PET-OMat-S (machine-learned potential) gives ordered PbGe₀.₂₅Sn₀.₇₅ (P2) (-2% uniaxial strain along [001]) an E_strained − E_unstrained of 0.951 meV atom⁻¹ and a uniaxial normal stress (compression negative) of -0.388 GPa.
PET-OMat-S (machine-learned potential) predicts that Sr2NbTiO6 (P4/mmm) (+1% biaxial strain in the (001) plane, other dimensions held) has an E_strained − E_unstrained of 3.116 meV atom⁻¹ and a mean in-plane stress σ∥ (positive = tensile) of 3.743 GPa.
SevenNet-0 (machine-learned potential) gives TaNbN (P4/nmm) (-0.8% uniaxial strain along [110]) an E_strained − E_unstrained of 0.464 meV atom⁻¹ and a uniaxial normal stress (compression negative) of -1.449 GPa.
r2SCAN gives AlN (F-43m) (-0.8% biaxial strain in the (001) plane) an E_strained − E_unstrained of 1.274 meV atom⁻¹ and a mean in-plane stress σ∥ (positive = tensile) of -2.481 GPa.
CHGNet 0.3.0 (machine-learned potential) gives a freestanding sheet of BiScSeTe₂ (+4.8% uniaxial strain along a shortest lattice vector) an E_strained − E_unstrained of 4.035 meV atom⁻¹ and a 2D uniaxial stress σ (positive in tension) of 0.944 N/m.
EAM (force field) gives MoW₂ (Fmmm) (-0.75% uniaxial strain along [010]) an E_strained − E_unstrained of 1.049 meV atom⁻¹ and a uniaxial normal stress (compression negative) of -2.823 GPa.
MACE-MPA-0 (machine-learned potential) gives ordered PbZr₀.₅Ti₀.₅O₃ (I4/m) (+3% biaxial strain in the (001) plane, other dimensions held) an E_strained − E_unstrained of 24.82 meV atom⁻¹ and a mean in-plane stress σ∥ (positive = tensile) of 9.102 GPa.
PET-MAD-S 1.6 (machine-learned potential) gives a freestanding sheet of C₃Ge₂Pb (+4.8% biaxial strain in its plane) an E_strained − E_unstrained of 58.82 meV atom⁻¹ and a mean in-plane stress (σxx + σyy)/2 (negative in compression) of 13.63 N/m.
PBE predicts that a freestanding sheet of ordered W₀.₅Mo₀.₅S₂ (+1% biaxial strain in its plane) has an E_strained − E_unstrained of 2.741 meV atom⁻¹ and a mean in-plane stress (σxx + σyy)/2 (negative in compression) of 1.630 N/m.
MACE-MPA-0 (machine-learned potential) gives α-Ga₄GeO₈ (+2% biaxial strain in the (010) plane, other dimensions held) an E_strained − E_unstrained of 8.588 meV atom⁻¹ and a mean in-plane stress σ∥ (positive = tensile) of 5.849 GPa.
optB88-vdW gives Co₂PdPtSi₄ (Pm) (-3% uniaxial strain along [010]) (remark: doubtful: it includes the strain energy of another functional's geometry) an E_strained − E_unstrained of 6.208 meV atom⁻¹.
PET-OMat-S (machine-learned potential) gives ReO3-type F₃Fe (Pm-3m) (+1.6% biaxial strain in the (001) plane, other dimensions held) an E_strained − E_unstrained of 6.051 meV atom⁻¹ and a mean in-plane stress σ∥ (positive = tensile) of 3.896 GPa.
MACE-MPA-0 (machine-learned potential) gives Ga₂InN₇Sc₂Y₂ (Imm2) (+2% biaxial strain in the (010) plane) an E_strained − E_unstrained of 9.445 meV atom⁻¹ and a mean in-plane stress σ∥ (positive = tensile) of 5.948 GPa.
SevenNet-l3i5 (machine-learned potential) predicts that CaCdMg₂Se₄ (Cm) (+2% biaxial strain in the (001) plane) has an E_strained − E_unstrained of 3.790 meV atom⁻¹ and a mean in-plane stress σ∥ (positive = tensile) of 1.011 GPa.
PBE gives HfPdSi (Pnma) (+1.5% shear strain between [001] and [010]) an E_strained − E_unstrained of 1.132 meV atom⁻¹ and a σ_shear of 1.489 GPa.
r2SCAN gives AlSn (P-6m2) (-1.5% uniaxial strain along [0001]) (remark: doubtful) an E_strained − E_unstrained of 1.858 meV atom⁻¹.